Calculated properties

- C15 LaNi2 (100) [Fd-3m, No. 227]: the study of adsorption in HSE06 (starting from r2SCAN's structures) energy of adsorption of COOH from the Heyd–Scuseria–Ernzerhof (HSE06) functional -2.57 eV, adsorption energy of COOH relative to that of HCOO at the HSE06 level 0.672 eV, energy of adsorption of HCOO from the Heyd–Scuseria–Ernzerhof (HSE06) functional -3.24 eV
- LaAg2Al3 [P6/mmm], (10-10) surface: the study of adsorption in HSE06 (starting from r2SCAN's structures) energy of adsorption of COOH from the Heyd–Scuseria–Ernzerhof (HSE06) functional -1.84 eV, energy of adsorption of HCOO from the Heyd–Scuseria–Ernzerhof (HSE06) functional -3.07 eV, adsorption energy of COOH relative to that of HCOO at the HSE06 level 1.233 eV